Compound, System, Theory, Remark, Result
electron-impact ion-pair formation from gas-phase Mg(O2CH)2 yielding Mg(O2CH)⁺ and O2CH⁻, -, r²SCAN-D4//ωB97X-D3(BJ), not checked against measurements, 0 K thermochemical threshold energy 9.11 eV
the gas-phase reaction Li(dmae) → Li + dmae, dmae: 2-dimethylaminoethoxo, a collision-limit estimate on CCSD(T)//PBE0-D3(BJ), not checked against measurements, upper bound on log10(k∞/s⁻¹) at 200 °C -30.0; upper bound on log10(k∞/s⁻¹) at 300 °C -21.8; upper bound on log10(k∞/s⁻¹) at 400 °C -16.0